First-principles data

reaction of the HF₂⁻ anion with Si(OH)₃–OSi(OH)₃ (model compound for SiO₂) that cleaves the Si–O linkage in water, explicit solvation by 6 further H2O, 1 mol dm⁻³ etchant, associative mechanism as an alternative to the lowest route found; PBE0-D3(BJ)/SMD//B3LYP-D4 (remark: this method missed its lab check); Gibbs energy barrier at 25 °C (largest rise from the reactants or any minimum reached first) 51.5 kJ/mol
Cu_Ni in NiSi(111) (Ni/Si-terminated, site depth 4.0 Å), axis convention b < a < c; rev-vdW-DF2 (remark: this method missed its lab check on pure metals); substitution energy (Cu taken from solid Cu, Ni returned to ferromagnetic solid Ni) 1.25 eV
Zn impurity at the (112̄2) symmetric tilt boundary with [11̄00] tilt axis in hexagonal close-packed Ru, solute replacing Ru at 1.2 Å from the GB plane, coverage of 1 atom per 0.95 nm²; DFT (r2SCAN) (remark: this method missed its lab check); segregation energy from a substitutional site in bulk Ru (negative if bound) -0.27 eV
a-InGaZnO (In:Ga:Zn = 10:1:1), O atom (bonded to 2 In and 1 Zn; to 3 In and 1 Zn without the defect; 3.00 Å from the defect) at an O vacancy holding one H (charge +1; as H on metal; the missing O was bonded to 3 In; nearest metals In at 2.1 Å, In at 2.3 Å, In at 2.4 Å, In at 2.9 Å and Zn at 3.2 Å); DFT (r2SCAN) (remark: such values missed their lab check; a learned potential made the glass); quadrupole coupling C_Q of ¹⁷O 4.30 MHz; field-gradient asymmetry η 0.14
aqueous conversion of [Fe(CN)5(H2O)]³⁻ (octahedral, singlet, ligand bound by 5 C) to [Fe(CN)5]³⁻ (square pyramidal, singlet, ligand bound by 5 C), balanced by liquid water; ligand, in any protonation state: cyanide; ωB97M-V/SMD//B3LYP-D4 with no outer waters (remark: not checked against measurements; a species may have a lower form); standard Gibbs energy change at 25 °C 30.0 kJ/mol
wurtzite BeO in P6₃mc, No. 186, Pᵢ, best-case growth conditions for incorporation, μ_P = 0 eV with the elemental standard state as zero; r²SCAN with HSE06 band edges (remark: a lower state may be missing; an unsure finite-size correction; not checked against measurements); formation energy with Fermi level at valence band top (charge +4) -2.79 eV; formation energy with Fermi level at valence band top (charge +2) 3.42 eV
fragmentation of a free TeI molecule into the Te⁻ anion and atomic iodine upon electron capture; r²SCAN-D4//ωB97X-D3(BJ) (remark: not checked against measurements); thermochemical threshold energy at 0 K -0.04 eV
the gas-phase reaction V(NMe2)4 + HF → VF(NMe2)3 + HNMe2; PBE0-D3(BJ) (remark: not checked against measurements); reaction enthalpy at 298 K -74.4 kJ/mol; reaction entropy at 298 K and 1 bar 48 J/(mol K)
monoclinic Ga₂O₃, Ni_Ga, gallium site having 6 oxygen neighbours, mean distance 2.00 Å, excess of spin-up over spin-down worth 0 μB at charge +1 and 1 μB at charge 0; hybrid DFT (HSE06); mass-weighted displacement ΔQ between the charge states (+1/0) 1.82 amu^½ Å; largest displacement of an atom between the charge states (+1/0) 0.19 Å
a-In-Ga-O (cation ratio In:Ga = 1:5), O atom (bonded to 1 In and 2 Ga; to 2 In and 2 Ga without the defect; 2.40 Å from the defect) at an O vacancy holding two H (charge +2; as one H on metal and a hydroxyl; the missing O was bonded to 1 In and 3 Ga; nearest metals Ga at 1.9 Å, Ga at 2.2 Å, Ga at 2.3 Å, In at 2.5 Å and Ga at 3.6 Å); HSE06 on r²SCAN geometries (remark: such values missed their lab check; a learned potential made the glass; the sign means little, as η is near 1); quadrupole coupling C_Q of ¹⁷O -3.36 MHz
gaseous MoOCl(OMe), name: chloro(methoxo)oxomolybdenum; ωB97M-V without VV10//ωB97X-D3(BJ); dipole moment 3.70 D
the (30-32) twin boundary in WC-type WC; DFT (r2SCAN); shortest C-C distance 1.49 Å; shortest C-W distance 2.07 Å; shortest W-W distance 2.56 Å
gas-phase dissociative electron attachment e⁻ + Nb(NtBu)(NEt2)2 → Nb(NtBu)(NEt2)⁻ + NEt2; B2GP-PLYP-D3(BJ)//ωB97X-D3(BJ) (remark: not checked against measurements; a ground state's spin is unsure); thermochemical threshold energy at 0 K 3.48 eV
process CoH₂Cl(g) + e⁻ → CoH₂(g) + Cl⁺(g) + 2e⁻; r²SCAN-D4//ωB97X-D3(BJ) (remark: not checked against measurements; a ground state's spin is unsure; a species has a lower, rearranged form); thermochemical threshold energy at 0 K 15.89 eV
gaseous iPr-fmd, name: the neutral radical of the N,N'-diisopropylformamidinato ligand; PBE0-D3(BJ)//ωB97X-D3(BJ) (remark: not checked against measurements); vertical ionization energy 8.85 eV; adiabatic ionization energy (the cation is rearranged) 5.69 eV; vertical electron affinity 1.70 eV; anion vertical detachment energy 1.97 eV
EtSH adsorbed on dried amorphous SiO2, with strained, exposed Si and 1.4 free OH per nm², coverage 0.69 per nm², intact; r²SCAN+rVV10 (remark: one small patch, and a learned potential made the glass; the surface is metastable, as it has a lower form; at best metastable, as a reacted form is lower in r2SCAN+rVV10); deformation energy of the surface 0.78 eV; deformation energy of the adsorbate 0.03 eV; interaction energy of the deformed adsorbate and surface -1.83 eV; nonlocal dispersion term of the adsorption energy -0.28 eV
gas-phase reaction BMe2(hmds) → BMe2 + hmds, hmds: bis(trimethylsilyl)amido; PBE0-D3(BJ) (remark: not checked against measurements); bond dissociation enthalpy at 298 K 516.1 kJ/mol; reaction entropy at 298 K and 1 bar 235 J/(mol K)
monoclinic HfO2 in P21/c, Cu on Hf's site, charge -2, spin 1/2, about C1 symmetry, nucleus: Cu with 4 O at 1.91 to 2.11 Å, part of the defect and with the most spin; PBEsol on HSE06 geometries (remark: not checked against measurements); quadrupole coupling eQVzz/h of ⁶³Cu 47.3 MHz
abstraction reaction B(CH₃)₃ + H → B(CH₂)(CH₃)₂ + H₂ in the gas phase; PW6B95-D3(BJ)//ωB97X-D3(BJ); reaction enthalpy at 298 K -32.4 kJ/mol
gas-phase ion-pair formation e⁻ + CrO2HEt → CrO2H⁻ + C2H5⁺ + e⁻; r²SCAN-D4//ωB97X-D3(BJ) (remark: not checked against measurements; the double hybrid and the other functionals disagree); thermochemical threshold energy at 0 K 7.97 eV
(Zn, Nb) co-doped layered hexagonal GaN with 8.33% Zn and 4.17% Nb on the cation sites, layers held flat, zero pressure, one Ga₄₂Zn₄Nb₂N₄₈ SQS; r²SCAN+rVV10 (remark: not checked against measurements); lattice constant a 3.316 Å; lattice constant c 4.728 Å
bare W(110), HfCl4 adsorbed on a full inhibitor layer of CF3COOH (bound by CF3COOH → C2OF3* + O* + ½ H2; 3.4 per nm²), 1.48 nm² cell; transition-state theory on rev-vdW-DF2//r²SCAN+rVV10 (remark: not checked against measurements; with estimated vibrations); Arrhenius activation energy of molecular desorption (250 °C) 0.86 eV; log10 of the rate constant of molecular desorption in s⁻¹ (150 °C) 8.1; log10 of the rate constant of molecular desorption in s⁻¹ (250 °C) 10.1; log10 of the rate constant of molecular desorption in s⁻¹ (350 °C) 11.4
In₂O₃ (amorphous), O atom (bonded to 4 In at 2.08 to 2.23 Å), sample 1, generated by quenching, no defect introduced; HSE06 on r²SCAN geometries (remark: such values missed their lab check; a learned potential made the glass); quadrupole coupling C_Q of ¹⁷O -2.99 MHz
an O vacancy holding one H in amorphous In-Ga-Zn oxide (In:Ga:Zn = 1:3:6), mean over 8 sites with 1 Ga + 3 Zn around the site; hybrid DFT (HSE06) (remark: a learned potential made the glass; not checked against measurements); lowest single-hop barrier (charge +1, from H on metal to a hydroxyl) 1.33 eV
a-In-Zn-O (cation ratio In:Zn = 5:1), 102 O atoms, sample 2, generated by quenching, no defect introduced; LAK on r²SCAN geometries (remark: such values missed their lab check; a learned potential made the glass); mean size of the quadrupole coupling C_Q of ¹⁷O (over all) 2.77 MHz; mean size of the quadrupole coupling C_Q of ¹⁷O (over the 30 bonded to 3 metals) 4.10 MHz; mean size of the quadrupole coupling C_Q of ¹⁷O (over the 71 bonded to 4 metals) 2.24 MHz
borophosphosilicate glass (BPSG) with 3 B and 2 P atoms per 14 Si atoms (Si₂₈B₆P₄O₇₅ cell), reaction P=O + HF → P(F)-OH of one molecule with one P=O bond, lowest located in a site search for this bond type; PBE0-D3(BJ) on r²SCAN+rVV10 geometries (remark: barely checked against measurements; the glass is a bond-switching model; probably about 0.2 eV too low, to judge by coupled cluster on molecules); transition-state energy (relative to the free gas and the empty glass) 0.19 eV
α-AlF3(01-12) at its fivefold site, reaction AlI2* + F* + SiI4(g) → AlI3* + SiFI3(g) at a top Al atom (originally bonded to 5 F), 1.92 nm² cell; RPBE//r²SCAN+rVV10 (remark: not checked against measurements; a state may be metastable); reaction energy of the ligand's uptake 0.11 eV
gaseous MoH6, name: molybdenum hexahydride; binary-encounter-Bethe (BEB) theory on Hartree-Fock orbitals with an ωB97M-V threshold (remark: not checked against measurements; Hartree-Fock's electronic state may differ from DFT's); electron-impact ionization rate coefficient (Maxwellian electrons, kT = 2 eV) 2.2e-16 m³/s; electron-impact ionization rate coefficient (Maxwellian electrons, kT = 3 eV) 1.9e-15 m³/s; electron-impact ionization rate coefficient (Maxwellian electrons, kT = 5 eV) 1.3e-14 m³/s; electron-impact ionization rate coefficient (Maxwellian electrons, kT = 10 eV) 6.5e-14 m³/s
a-InGaZnO (In:Ga:Zn = 4:1:1), In atom (bonded to 5 O; 2.48 Å from the defect) at an O vacancy (charge +2; the missing O was bonded to 3 In and 1 Zn; nearest metals In at 2.4 Å, In at 2.4 Å, In at 2.5 Å, Zn at 2.5 Å and Zn at 3.2 Å); DFT (r2SCAN) (remark: not checked against measurements; a learned potential made the glass; without the cell's charged background, about 0.2 eV higher per unit of positive charge; with the core hole its sign may differ); initial-state In 1s binding-energy shift (relative to its element's mean in the defect-free film) 0.52 eV; initial-state In 1s binding-energy shift (relative to the same atom without the defect) 0.60 eV
O₂ adsorbate on the silicon-terminated (111) face of TiSi₂ in the C54 structure; rev-vdW-DF2 (remark: some starts fell apart, so it may be short-lived); shortest bond from adsorbate O to surface Si 1.69 Å; shortest bond from adsorbate O to surface Ti 1.92 Å; O-O bond length within the adsorbate 1.49 Å
one Ga atom on unsupported monolayer h-BN with one missing N atom; r²SCAN+rVV10 (remark: this method missed its lab check); binding energy (at its deepest site, against the free atom, positive if bound) 2.09 eV; energy relative to the free atom (at the transition state for passing through) 1.30 eV; energy relative to bulk Ga (at its deepest site) 0.94 eV; energy relative to bulk Ga (at the transition state for passing through) 4.33 eV; energy relative to an adatom on the pristine sheet (at its deepest site) -1.77 eV; energy relative to an adatom on the pristine sheet (at the transition state for passing through) 1.63 eV
the gas-phase dissociative electron attachment e⁻ + AlH3(SMe2) → AlH3⁻ + Me2S; B2GP-PLYP-D3(BJ)//ωB97X-D3(BJ) (remark: not checked against measurements); thermochemical threshold energy at 0 K 0.62 eV